DFT results

Within r²SCAN, V₄ZnS₈ [F-43m] is found to have a magnetisation μ_0M of 0.30 T.
Within HSE06, Ru₂NiBaO₈ [C2/m] is found to have a highest Ni on-site moment magnitude within atom-centered spheres of 1.63 Bohr magnetons, a highest Ru on-site moment magnitude within atom-centered spheres of 0.78 Bohr magnetons and a highest O on-site moment magnitude within atom-centered spheres of 0.20 Bohr magnetons.
Within r²SCAN, Ba2Rh2In [C2/c] is found to have an In 5p orbital occupancy per atom of 2.3 and an E_F-referenced center of mass of the occupied In 5p partial DOS of -2.18 eV.
Within r2SCAN+rVV10, CaYBiSe4 [P2/m] is found to have an average volume per atom of 28.4 Å^3/atom.
NbInSr₂O₆ [C2/m] was studied in r²SCAN, where its C46 equals 2.7 GPa.
AuSr₂Ge [P2₁/m] was studied in r²SCAN, where its zz component of the Ge electric-field-gradient tensor in its principal axis system equals -6.56 ×10²¹ V/m², its Ge quadrupolar asymmetry parameter η_Q equals 0.60, its unsigned quadrupole coupling constant (QCC) of Ge equals 31.1 MHz and its highest pure quadrupole resonance frequency of germanium equals 5.03 MHz.
Within r2SCAN+rVV10, CsNaMoS4 [P21/m] is found to have a hole effective mass along [010] of 0.67 m_0, a hole effective mass along the a axis of 2.6 m_0 and a hole effective mass perpendicular to the ab plane of 43 m_0.
PbPd₅Si [P4/mmm] was studied in r²SCAN, where its average volume of palladium atoms by Bader partitioning equals 17.0 Å³, its average volume of lead atoms by Bader partitioning equals 18.0 Å³ and its average volume of silicon atoms by Bader partitioning equals 10.1 Å³.
Within r²SCAN, AuZnGa2 [P21/m] is found to have a mean Bader charge on gold atoms of -1.14 e, a mean Bader charge on zinc atoms of 0.46 e and a mean Bader charge on gallium atoms of 0.34 e.
Within r²SCAN, Rh₅MoMg₄ [P4/mmm] is found to have a reflectivity at 450 nm of 53 %, a reflectivity at 550 nm of 58 %, a reflectivity at 633 nm of 59 % and a reflectivity at 650 nm of 59 %.
GaZr₄Si [I422] was studied in r²SCAN, where its E_f equals -0.68 eV/atom.
ZnCdS₂ [Pmc2₁] was studied in r²SCAN, where its electron effective mass along the c axis equals 0.18 m_0, its electron effective mass along [010] equals 0.19 m_0 and its m_e*[100] equals 0.19 m_0.
Sc2CoNi3 [P63/mmc] was studied in r²SCAN, where its unsigned quadrupole coupling constant (QCC) of Co equals 43.2 MHz, its highest pure quadrupole resonance frequency of cobalt equals 8.67 MHz, its zz component of the Ni electric-field-gradient tensor in its principal axis system equals -3.20 ×10²¹ V/m², its Ni quadrupolar asymmetry parameter η_Q equals 0.19, its unsigned quadrupole coupling constant (QCC) of Ni equals 12.6 MHz and its highest pure quadrupole resonance frequency of nickel equals 6.31 MHz.
Within HSE06, GaRbBr₃ [P2₁/c] is found to have a theoretical direct band gap of 4.45 eV and a theoretical band gap with SOC of 4.34 eV.
Within r²SCAN, CuRh₄Nb₃ [Pmma] is found to have a Re(ε) at 633 nm of -0.33 and an imaginary part of the dielectric function at 633 nm of 33.
Within r2SCAN+U, T′-praseodymium cuprate is found to have an average volume of praseodymium atoms by Bader partitioning of 16.6 Å³, an average volume of copper atoms by Bader partitioning of 12.3 Å³ and an average volume of oxygen atoms by Bader partitioning of 13.2 Å³.
Within r²SCAN, NiLa₆Ge₂S₁₄ [P3] is found to have a ratio of bulk to shear moduli (K/G) of 1.95, a longitudinal sound velocity of 4.84 km s⁻¹, a transverse sound velocity of 2.67 km s⁻¹, an average sound velocity of 2.98 km s⁻¹, a T_Debye of 309 K and a glass limit of κ_lat of 0.69 W m-1 K-1.
Within r²SCAN, NaBiP4O12 [P21/c] is found to have an unsigned quadrupole coupling constant (QCC) of Bi of 107 MHz and a highest pure quadrupole resonance frequency of bismuth of 17.2 MHz.
Within r²SCAN, InRhCoHf [F-43m] is found to have an average volume of hafnium atoms by Bader partitioning of 13.2 Å³, an average volume of cobalt atoms by Bader partitioning of 14.7 Å³, an average volume of rhodium atoms by Bader partitioning of 20.0 Å³ and an average volume of indium atoms by Bader partitioning of 16.4 Å³.
Within r²SCAN, AgPt₈Y₃ [R3m] is found to have a B_0 of 174 GPa.
InBa₃B₉O₁₈ [P6₃/m] was studied in r²SCAN, where its B 2p orbital occupancy per atom equals 1.1, its boron 2p band centre (filled states only, valence band top at zero) equals -4.88 eV, its O 2p orbital occupancy per atom equals 5.0 and its oxygen 2p band centre (filled states only, valence band top at zero) equals -2.80 eV.
Within r²SCAN, Cr₄MoSc [F-43m] is found to have a ħω_p (intraband, unscreened) of 4.42 eV, a position of the lowest plasmon resonance of 10.46 eV, a −Re(ε)/Im(ε) at a wavelength of 633 nm of 0.02, a solar energy absorption of an opaque layer of 36 %, a daylight transmittance of a 10 nm film of 9 % and an absorptive part ε_2 of the interband dielectric function averaged from 800 to 2500 nm of 35.
RhRu₃La₈ [Cm] was studied in r²SCAN, where its N_5d(E_F) of La in states/(eV·La atom) equals 0.76, its N_4f(E_F) of La in states/(eV·La atom) equals 0.057, its N_4d(E_F) of Ru in states/(eV·Ru atom) equals 0.15 and its N_4d(E_F) of Rh in states/(eV·Rh atom) equals 0.11.
Y2NiPt2 [Immm] was studied in r²SCAN, where its Re(ε) at 633 nm equals -2.8 and its imaginary part of the dielectric function at 633 nm equals 21.